amorphous solid Al$_{3}$Y (melt-quenched) was studied in r2SCAN on PBEsol geometries (remark: a learned potential made the glass), where its Fermi-level density of states equals 0.45 states/(eV atom) and its energy above the P63/mmc crystal equals 0.198 eV/atom.
A vacancy of O in Si2N2O in Cmc21 (net spin 0 μB at charge 0 and 1 μB at charge -1) was studied in HSE06, where its mass-weighted atomic displacement between the relaxed 0 and -1 charge states equals 1.34 amu^½ Å and its max. atomic displacement, 0/-1 equals 0.15 Å.
The reaction B-N + HF → B-F + H-N of one molecule with one B-N bond in amorphous sp²-bonded BN (at one 1.44 Å bond picked as typical, with the attacked B bonded to 3 N, and the leaving N to 3 B at angles of 104° and 120° to the bond) was studied in PBE0-D3(BJ) on r2SCAN+rVV10 geometries (remark: the glass is a bond-switching model), where its calculated supercell bandgap at the Γ point prior to insertion of the molecule equals 4.25 eV.
Interstitial P in ScAl7N8 in Cm (an ordered alloy, in the growth that favours it most, with chemical potentials relative to the elements of -0.12 eV for P) was studied in r2SCAN with HSE06 band edges (remark: a lower state may be missing; the host itself is unstable; the chemical potentials are unsure; an unsure finite-size correction; not checked against measurements), where its formation energy E$_{f}$ of the defect with charge +4 for a Fermi level at the top of the valence band equals -1.81 eV and its formation energy E$_{f}$ of the defect with charge +3 for a Fermi level at the top of the valence band equals -1.24 eV.
Within LDA, SrTiO$_{3}$ (perovskite, 4 f.u. cell, 3 Ba in place of Sr) (lowest arrangement found, (110) film clamped to the lattice of SrRuO3, space group Pmm2, pseudocubic axes a ≤ b, single domain at 0 K and fixed strain) (remark: the same calculation in r2SCAN+rVV10 missed its lab check; for one orientation of the dopants; seems to include a switch that may be irreversible; the cell is polar, so this may be a frozen ferroelectric's response; omits the quantum motion that keeps real SrTiO3 non-polar) is found to have a large-signal ε$_{r}$ (E ⊥ film plane, ±1 MV/cm) of 328, an out-of-plane ΔP at 1 MV/cm (stiffer polarity) of 6.09 μC cm⁻² and a volumetric energy storage density (ESD) at 1 MV/cm across the film thickness in the stiffer bias polarity of 2.81 J/cm³.
F on O's site in amorphous InGaZnO4 (mean over sites) was studied in HSE06 (relaxed in HSE06) (remark: a learned potential made the glass; not checked against measurements), where its V_O filling energy per ½F$_{2}$ (charge 0 vacant, +1 occupied, ε$_{F}$ at the CBM, negative if energy is released) equals -4.39 eV and its V_O filling energy per ½F$_{2}$ (charge +2 vacant, +1 occupied, ε$_{F}$ at the CBM, negative if energy is released) equals -4.53 eV.
Within r2SCAN+rVV10, tetragonal (P42/nmc) HfO2 with Al on 3.12% of the cation sites and F on 1.56% of the anion sites (stress-free, one quasi-random Hf31AlO63F cell) (remark: not checked against measurements; the tetragonal cell is distorted, and is tetragonal only on average; the atoms moved further after the cell was relaxed, which leaves some stress) is found to have a shortest axis of the pseudocubic unit cell of 5.043 Å, a b$_{pc}$ (a$_{pc}$ ≤ b$_{pc}$ ≤ c$_{pc}$) of 5.043 Å and a long-axis lattice parameter of the pseudocubic cell of 5.181 Å.
A freestanding 1.26-nm-thick (10-10)-oriented thin film of WC in P-6m2 (10 atomic layers, unlike faces with the top one C-terminated, 300 K, current along [1-210]) was studied in PBEsol on rescaled r2SCAN geometries (remark: not checked against measurements; functionals differ widely on its moments), where its Sharvin conductance per unit width with E$_{F}$ shifted by -0.2 eV equals 14.5 G₀/nm, its Sharvin conductance per unit width with E$_{F}$ shifted by -0.1 eV equals 13.5 G₀/nm, its Sharvin conductance per unit width with E$_{F}$ shifted by +0.1 eV equals 10.7 G₀/nm and its Sharvin conductance per unit width with E$_{F}$ shifted by +0.2 eV equals 8.79 G₀/nm.
Si (Fd-3m) doped with 1.85 at.% substitutional Sb (9.2×10²⁰ cm⁻³) (periodic array of neutral dopants, at the undoped r2SCAN lattice, no spin-orbit coupling) was studied in HSE06 on r2SCAN geometries (remark: not checked against measurements), where its Fermi energy measured from the bottom of the conduction band equals 0.269 eV.
the reaction Ti(NH3)Cp2* → TiCp2* + NH3* on N/Ti-terminated TiN(100) was studied in RPBE//rev-vdW-DF2 (remark: this method puts whole depositions too far uphill), where its energy change of the surface reaction, each species adsorbed on its own equals -0.31 eV.
Within r2SCAN+rVV10, polar orthorhombic (Pca2_1) HfO$_{2}$, Si on 6.25% of cation sites, dopants filling adjacent cation planes in turn, planes normal to the polar phase's c axis (stress-free, Hf30Si2O64 cell) (remark: not checked against measurements) is found to have an ε$_{∞}$ (mean) of 4.61.
An N atom (bonded to H and 2 C, and to Mg of the surface) of intact adsorbed HNMe2 on bare MgO(100) (coverage 0.71 per nm²) was studied in r2SCAN+rVV10, where its bond length d(N-H) equals 1.02 Å, its bond length d(N-C) equals 1.46 Å, its d(N–Mg_surf) equals 2.28 Å and its height h above the top non-H atom of the adsorbate-free slab equals 2.4 Å.